[r2SCAN] ordered Mg0.125Zn0.875Se in F-43m, no. 216, Li(Zn), ordered alloy, Wyckoff position 4b, coordinated by 4 Se at an average distance of 2.47 Å: lithium Bader net charge at a total defect charge of -1 = 0.87 e